With r2SCAN meta-GGA, we obtain for a neutral Ti vacancy in ZrTi2Fe3 (P4/mmm) (54-atom cell, from the pure elements) (remark: doubtful) a formation energy of 4.28 eV.
With HSE06 hybrid DFT, we obtain for the V_O^0 defect in Cu6 O8 Sn1 (Fm-3m, #225) (30-atom cell, from the pure elements) (remark: doubtful: it includes the strain energy of another functional's geometry) a formation energy of 0.98 eV.
With MACE-MPA-0 (machine-learned potential), we obtain for a neutral O interstitial in SrSnGeO5 (C2/c) (32-atom cell, from the pure elements) a formation energy of 1.78 eV.
With r2SCAN meta-GGA, we obtain for a neutral Ga vacancy (next to 1 As and 3 P) in Ga5NP2As2 (Imm2) (30-atom cell, from the pure elements) a formation energy of 3.50 eV.
With rev-vdW-DF2, we obtain for a neutral Pb-on-Sn antisite (site 1 of 3) in Pb4Sn3S5Se2 (Cm) (42-atom cell, from the pure elements) (remark: doubtful: it includes the strain energy of another functional's geometry) a formation energy of -0.14 eV.
With r2SCAN meta-GGA, we obtain for a neutral Cu interstitial in LaY2Cu2Al7 (C2/m) (36-atom cell, from the pure elements) a formation energy of 2.33 eV.
Calculations on a neutral Se interstitial in ScGeSe (P4/nmm) (24-atom cell, from the pure elements) with MS-B86bl (remark: doubtful: it includes the strain energy of another functional's geometry) yield a formation energy of 1.65 eV.
With HSE06 hybrid DFT, we obtain for the Co_Fe^0 defect in Co1 Fe1 Zr4 (I422, #97) (24-atom cell, from the pure elements) (remark: doubtful: it includes the strain energy of another functional's geometry) a formation energy of -0.95 eV.
Calculations on the V_Sc^0 defect (site 2 of 4) in Al2 In1 N7 Sc4 (Cm, #8) (42-atom cell, from the pure elements) with r2SCAN+rVV10 yield a formation energy of 9.73 eV.
Calculations on the S_i^0 defect in Cr3 Cu2 S8 Sb1 (R-3m, #166) (28-atom cell, from the pure elements) with HSE06 hybrid DFT (remark: doubtful: it includes the strain energy of another functional's geometry) yield a formation energy of 2.73 eV.
With MACE-MPA-0 (machine-learned potential), we obtain for a neutral C vacancy (site 3 of 3) in HfTi3Mo4C8 (P2/m) (32-atom cell, from the pure elements) a formation energy of -0.70 eV.
Calculations on the Y_Al^0 defect (next to 5 Al, 2 Y and 3 Zn) in Al7 Y3 Zn4 (P-1, #2) (28-atom cell, from the pure elements) with HSE06 hybrid DFT (remark: doubtful: it includes the strain energy of another functional's geometry) yield a formation energy of 1.69 eV.
With HSE06 hybrid DFT, we obtain for the v_Na^0 defect (next to 2 F and 5 O) in F3 Na2 O4 S1 V1 (P-1, #2) (44-atom cell, from the pure elements) (remark: doubtful: it includes the strain energy of another functional's geometry) a formation energy of 4.59 eV.
With PET-OMAD-S (machine-learned potential), we obtain for the V_Cs^0 defect (site 2 of 2) in Cs2 Ge1 Se4 (P-1, #2) (28-atom cell, from the pure elements) a formation energy of 3.11 eV.
With vdW-DF-C09, we obtain for the V_Nb^0 defect (next to 4 C and 1 N) in C1 N1 Nb1 Ti1 (P-6m2, #187) (36-atom cell, from the pure elements) (remark: doubtful: it includes the strain energy of another functional's geometry) a formation energy of 4.69 eV.
Calculations on a neutral C vacancy (next to 3 Mo and 3 Zr) in Zr2Ta2MoC5 (C2/m) (30-atom cell, from the pure elements) with r2SCAN meta-GGA yield a formation energy of -0.01 eV.
Calculations on the Co_Ge^0 defect in Co7 Ge1 (Pmm2, #25) (32-atom cell, Ge-rich) with r2SCAN meta-GGA yield a formation energy of -0.03 eV.
With DFT (PBEsol), we obtain for the Cu_Ag^0 defect in Ag1 Cu5 (P4/mmm, #123) (54-atom cell, Ag-rich) a formation energy of -0.23 eV.
With r2SCAN meta-GGA, we obtain for the V_Y^0 defect (14-fold site) in In4 Sc1 Y3 (P4/mmm, #123) (32-atom cell, from the pure elements) a formation energy of 1.49 eV.
With MS-B86bl, we obtain for the H_i^0 defect in Si3 Ti2 (Fmmm, #69) (30-atom cell, Si-rich) (remark: doubtful: it includes the strain energy of another functional's geometry) a formation energy of 0.72 eV.
Calculations on the Ni_Ge^0 defect in Ge1 Ni3 (P63/mmc, #194) (24-atom cell, Ni-rich) with r2SCAN+rVV10 yield a formation energy of 0.54 eV.
Calculations on a neutral Sn vacancy in SnClBr (Pnma) (24-atom cell, from the pure elements) with DFT-LDA yield a formation energy of 2.88 eV.
With DFT (PBEsol), we obtain for a neutral Co vacancy (site 2 of 2) in TiCo2Pt (P42/mmc) (32-atom cell, from the pure elements) a formation energy of 1.89 eV.
Calculations on the V_K^0 defect in Cu4 K2 Se9 Y4 (C2/m, #12) (38-atom cell, from the pure elements) with HSE06 hybrid DFT (remark: doubtful: it includes the strain energy of another functional's geometry) yield a formation energy of 3.31 eV.
With optB86b-vdW, we obtain for a neutral Ca vacancy in CaAg2Zn2 (I4/mmm) (25-atom cell, from the pure elements) (remark: doubtful: it includes the strain energy of another functional's geometry) a formation energy of 2.86 eV.
Calculations on a neutral Br vacancy (2-fold site) in KBr3 (R-3m) (32-atom cell, Br-rich) with r2SCAN meta-GGA yield a formation energy of 1.42 eV.
With DFT (PBEsol), we obtain for the Ag_Au^0 defect (next to 6 Ag, 4 Au and 2 Ga) in Ag6 Au5 Ga1 (C2/m, #12) (36-atom cell, from the pure elements) a formation energy of 0.03 eV.
With DFT (PBEsol), we obtain for the Ag_In^0 defect in Ag1 Ga2 In1 (P4/mmm, #123) (32-atom cell, from the pure elements) a formation energy of 0.21 eV.
With BEEF-vdW, we obtain for a neutral Mn vacancy (next to 12 Mn) in Mn7Fe (Fm-3m) (32-atom cell, Fe-rich) (remark: doubtful: it includes the strain energy of another functional's geometry) a formation energy of 1.88 eV.
Calculations on the C_N^0 defect (site 3 of 3) in C3 N4 Zr8 (C2/m, #12) (30-atom cell, from the pure elements) with r2SCAN meta-GGA yield a formation energy of 1.72 eV.
Calculations on the V_P^0 defect (site 3 of 8) in Al4 Ga1 In3 P8 (P3m1, #156) (48-atom cell, from the pure elements) with DFT (PBEsol) (remark: doubtful) yield a formation energy of 2.34 eV.
With MACE-MPA-0+D3(BJ) (machine-learned potential), we obtain for the V_Y^0 defect in Al1 O6 Y3 (R-3, #148) (40-atom cell, from the pure elements) a formation energy of 12.46 eV.